Simulation summary

formula, symmetry, case, functional, remark, result
ordered MoSe1.75S0.25, R3m, "ultrathin sheet, 1 ML", HSE06@PBE, doubtful, VBM depth below vacuum 5.36 eV
InGa4P2As3, R3m, -, SevenNet-0+D3(BJ) (machine-learned potential), -, formation energy from the elements -0.29 eV per atom
PbF4, I4/mmm, "ultrathin sheet, 1 ML", HSE06@PBE, -, VBM depth below vacuum 11.97 eV
GeSiO4, P21, "(001) surface, 21.1 Å film", HSE06@PBE, -, calculated Eg 4.82 eV